DFT results

[DFT-PBEsol] KNa2SbCl6 in R3, rhombohedral, Mg substituting for Na (Mg_Na) (site 1 of 2), sublattice concentration 1/8: net spin moment of the cell = 1 μB, largest spin moment on one atom = 0.126 μB
[DFT-r2SCAN] Ti-Ru-Rh-Zn compound TiRuRhZn in P4mm, tetragonal, (110) slab, slab thickness = 6.5 Å: surface energy = 2.26 J/m2